Calculated properties

compound & symmetry & method & result & experiment \\
\hline
iron hemiboride (Fe2B) & Fddd, no. 70 & r²SCAN & ΔHf -0.2 eV atom⁻¹ & Fe2B (I4/mcm): formation enthalpy -71 kJ/mol \\
Ac2GaAlO6 & P4/mmm, no. 123 & r²SCAN & modulus of elasticity 306 GPa & - \\
Cd4Te2SeS & Pc, no. 7 & r2SCAN+rVV10 & K0 50 GPa & - \\
Hf2ZrNi2 & C2/m, no. 12 & r²SCAN & ΔHf -0.4 eV atom⁻¹ & - \\